RPBE + Boltzmann transport gives LiC$_6$ [P6/mmm, No. 191] (remark: the same calculation in r2SCAN missed its lab check) an a-axis phonon-limited resistivity at 295 K of 3.04 μΩ·cm, a phonon-limited electrical resistivity along c at 295 K of 30.4 μΩ·cm and a ρ$_{ph}$,avg at 295 K (average over directions) of 4.34 μΩ·cm. rev-vdW-DF2//r2SCAN+rVV10 gives the reaction H* + H* → H2(g) (recombinative desorption) with one atom from each of two neighbouring top atoms that aren't dimerised (SiH-H and SiH-H) on Si(001)-(2×1):H at an in-plane strain of −3.0% (2.22 nm² surface cell) (remark: r2SCAN+rVV10 missed its lab check on barriers; a lower path may exist) an activation barrier of 2.54 eV and a reverse activation barrier measured from the adsorbed final state of 2.49 eV. ωB97M-V/SMD//B3LYP-D4 gives the second intermediate in the aqueous cleavage of the W-O bond of WO2(OH)-OWO2OH (a cluster model of WO3) by two HF (3 further explicit waters, etchant at 1 mol/L, its parts already together, a path on which the metal first binds the new group; at this point: with the bond whole and a new group other than water on the metal) a Wiberg bond order (WBO) of the tungsten–oxygen bond to the leaving group of 0.21, a net atomic charge of the tungsten centre from intrinsic atomic orbitals of 2.11 e, an IAO atomic charge on the departing O atom of -0.82 e and a WBI of the newly formed W–F bond of 0.59. harmonic transition-state theory on r2SCAN+rVV10//rev-vdW-DF2 predicts that cleavage of hydrogen from surface-bound CH$_3$CHCH$_2$, with CH$_3$CHCH and H both staying adsorbed, on CoSi$_2$(111) terminated by silicon (remark: the same calculation in rev-vdW-DF2 missed its lab check on barriers; the saddle has no imaginary mode on a rigid slab) has a log10 k$_{fwd}$ (s⁻¹) at 200 °C of 5.5, a log10 k$_{fwd}$ (s⁻¹) at 300 °C of 6.7, a log10 k$_{fwd}$ (s⁻¹) at 400 °C of 7.6, a log10 k$_b$ (s⁻¹ per site, unit coverages) at 300 °C of 2.3 and a reactive sticking coefficient at 300 °C (log10) of -3.0. PBE0-D3(BJ) predicts that the gas-phase reaction Mg(dmap)2 + H2O → Mg(OH)(dmap) + Hdmap (dmap: 1-dimethylamino-2-propoxo) has an imaginary frequency of the transition state (absolute value) of 605 cm-1, an O-H distance of the breaking bond at the TS of 1.167 Å, a Mg-O distance of the breaking bond at the TS of 2.085 Å, a forming O-H bond length in the transition state of 1.262 Å and a forming Mg-O bond length in the transition state of 2.027 Å. scalar-relativistic r2SCAN predicts that the isolated neutral C–Mo diatomic system (lowest state found, φ defined by V(r) = (Z_1Z_2e²/4πε_0r)φ(r)) (remark: not checked against measurements) has a φ(r = 1.5 Å) of -0.00157. PBEsol on HSE06 geometries predicts that Si on N's site in wurtzite GaN [P63mc] (charge 0, spin 1/2, about C1 symmetry, nucleus: Ga with 3 N at 1.95 Å and 1 Si at 2.22 Å, 2.22 Å from the atom with the most spin) (remark: the isotropic part lacks core polarization) has a ⁶⁹Ga isotropic hyperfine coupling of -51.4 MHz and a Ga-69 dipolar hyperfine constant A$_{dip}$ (A∥ = A$_{iso}$ + 2A_dip) of -1.63 MHz. r2SCAN+rVV10 gives antipolar o-ZrO$_2$ (Pbca) with 6.25% Y cation substitution compensated by 1.56% vacancies on the O sublattice (in-plane lattice fixed to the polar phase's (001) plane at -2% biaxial strain, most stable orientation of this phase, one Zr$_{30}$Y$_2$O$_{63}$ special quasirandom structure) an ECN of Y of 6.4, a d$_{mean}$(Y), bond length of 2.258 Å, an ECN of Zr of 6.7, a d$_{mean}$(Zr), bond length of 2.147 Å, an ECN of O of 3.4 and a d$_{mean}$(O), bond length of 2.149 Å. PBE0-D3(BJ)//ωB97X-D3(BJ) predicts that the dissociation of gaseous RhCl(NH$_2$) into RhCl and NH$_2$ (remark: not checked against measurements; a ground state's spin is unsure) has a BDE(0 K) of 2.43 eV. r2SCAN meta-GGA predicts that an O atom (bonded to 3 In; 2.92 Å from the defect) (the higher in shift of 2 such) at interstitial H (charge -1; as H on metal; nearest metals In at 1.8 Å, In at 2.6 Å, In at 2.7 Å, In at 3.0 Å and In at 3.1 Å) in amorphous ternary oxide containing indium and zinc in a mole ratio of 5 to 1 (remark: not checked against measurements; a learned potential made the glass; usually not the lowest form at this charge; without the cell's charged background, about 0.2 eV higher per unit of positive charge; with the core hole its sign may differ) has an O 1s XPS binding energy shift (initial-state approximation) referenced to the mean of all O sites in the defect-free film of -0.03 eV and an O 1s binding energy shift without final-state effects, relative to the same atom in the absence of the defect of -0.06 eV. r2SCAN+rVV10 predicts that wurtzite GaN with 16.7% La on the cation sublattice (σ = 0, monodomain, single SQS configuration, Ga$_{40}$La$_8$N$_{48}$) has a frozen-ion piezoelectric stress coefficient e33 of -0.98 C/m², a relaxed-ion minus clamped-ion piezoelectric constant e33 of 1.89 C/m² and a clamped-ion elastic modulus C33 of 371 GPa. harmonic transition-state theory on optB88-vdW//rev-vdW-DF2 gives the BO(a) → B(a) + O(a) dissociation step on the W(110) facet (remark: the same calculation in rev-vdW-DF2 missed its lab check on barriers) a log10 k$_{fwd}$ (s⁻¹) at 200 °C of 1.7, a log10 k$_{fwd}$ (s⁻¹) at 300 °C of 3.7, a log10 k$_{fwd}$ (s⁻¹) at 400 °C of 5.1 and a log10 k$_b$ (s⁻¹ per site, unit coverages) at 300 °C of 0.3. scalar-relativistic r2SCAN gives the isolated neutral I–Lu diatomic system (lowest state found, φ defined by V(r) = (Z_1Z_2e²/4πε_0r)φ(r)) (remark: not checked against measurements) a φ(r = 0.9 Å) of 0.00749, a φ(r = 1 Å) of 0.00537, a φ(r = 1.1 Å) of 0.00389, a φ(r = 1.2 Å) of 0.00283, a φ(r = 1.3 Å) of 0.00206 and a φ(r = 1.4 Å) of 0.00152. r2SCAN+rVV10 predicts that pristine InP(110) after adsorption of 8.2 HBr/nm² (1.47 nm² surface cell) (remark: a rebuilt layer, which a real surface needn't reach) has a mean net atomic charge (Bader) before modification, surface P that gains 1 added H neighbors of -0.92 e, a mean net atomic charge (Bader) after modification, surface P with 1 added H neighbours of -0.14 e, a mean P–In back-bond length before modification, for back bonds that stay intact, surface P bonded to 1 of the added H of 2.548 Å and a d$_{bb}$(P–In), mean over intact back bonds, after modification, surface P bonded to 1 added H of 2.541 Å. DFT-LDA gives perovskite SrTiO3 with 7 Zr for Ti in 8 formula units (one quasi-random cell, stress-free, space group P-1, pseudocubic axes a ≤ b ≤ c) (remark: not checked against measurements) a lattice parameter along the a axis of 4.025 Å, a lattice constant b of 4.032 Å, a c of 4.036 Å, a V/Z of 65.51 Å3, an average bond angle at the anions bridging octahedra of 155.7 ° and a maximum deviation of the cell angles from 90° of 0.4 °. r2SCAN meta-GGA predicts that a (100) slab of TiSrO$_3$ [Pm$\bar{3}$m, No. 221] (cubic perovskite structure, 15.6 Å slab, relaxed in the 1×1 cell, cut between atomic planes 1.95 Å apart, with Sr and O outermost on one side and Ti and O on the other, on the side cut with Ti and O outermost, for the Ti atom 0.10 Å below the outermost atom) (remark: in r2SCAN the structure is unstable, or nearly so, even before it's strained; may depend on the slab's thickness) has a vertical shift from the bulk lattice site (positive towards the vacuum) of -0.12 Å, a magnitude of the lateral shift from the unrelaxed bulk position of 0.08 Å, a net Bader charge of 2.27 e and a closest Ti-O contact of 1.837 Å.